Calculated properties

Calculations on the (110) surface of Co-Ag-Al compound Co2AgAl3 in P4/mmm (slab thickness = 4.0 Å) with HSE06 yield a density of states within about 0.2 eV of the Fermi level of 0.312 states/eV per atom, a spin polarisation near the Fermi level of -36.82 % and a largest spin moment on one atom of 1.639 μB. Calculations on the Sc-Au compound ScAu4 in I4/m with AM05 yield a density of states within about 0.4 eV of the Fermi level of 0.270 states/eV per atom. Calculations on the (11-20) surface of CdNa2STe in P3m1 (slab thickness = 4.6 Å) with PET-OMat-S (machine-learned potential) yield a surface energy of 0.2 J/m2. With r²SCAN, we obtain for a neutral N vacancy (site 3 of 3) in Ga5AlN5As in P3 (36-atom cell, from the pure elements) a defect formation energy of 3.2 eV. With GGA-PBEsol, we obtain for CrMnAl in I4mm a lowest optical phonon at the zone centre (negative if imaginary) of 281.3 cm⁻¹. With GGA-PBEsol, we obtain for the (010) surface of Ti-Co compound TiCo in Pnma (slab thickness = 10.2 Å) a calculated band gap of 0.0 eV. Measurements on bulk TiCo (Pm-3m) find a band gap of 0 eV (a metal, no gap). Calculations on a neutral native tin interstitial (Sn_{i}) in In-Sn compound In3Sn5 in Pmmm (32-atom supercell) with HSE12 yield a density of states within about 0.4 eV of the Fermi level of 0.433 states/eV per atom. With GGA-PBEsol, we obtain for Rh2AgZn3 in P4/mmm a density of states within about 0.2 eV of the Fermi level of 0.258 states/eV per atom, a shear modulus (Hill average) of 64.04 GPa, a Young's modulus (Hill average) of 169.6 GPa, an elastic constant C11 of 206.0 GPa, an elastic constant C12 of 148.8 GPa and an elastic constant C13 of 129.0 GPa. With LDA, we obtain for cesium potassium silver fluoride (CsKAg2F6) in I422 (remark: doubtful) an energy of formation of -2.0 eV/atom. With vdW-DF-cx, we obtain for the (001) surface of InTaO4 in C2/m (13.2 Å film) an electron affinity of 6.0 eV. With GGA-PBEsol, we obtain for the Co-In-Cu compound CoIn2Cu2 in Fmmm a lattice constant a of 4.386 Å, a lattice constant b of 4.389 Å, a lattice constant c of 16.39 Å, a density of 8.749 g/cm³, a mean distance to the nearest neighbour of 2.558 Å and a mean distance from In to its 12 nearest neighbours of 3.018 Å. With PBEsol+DMFT, we obtain for gallium replacing copper (Ga_{Cu}) in copper lead fluoride (CuPbF6) in P-1 (on 1 of 4 sublattice sites) a largest lasting moment of a d shell in the paramagnet of 0.958 μB and a largest instantaneous moment of a d shell of 0.995 μB.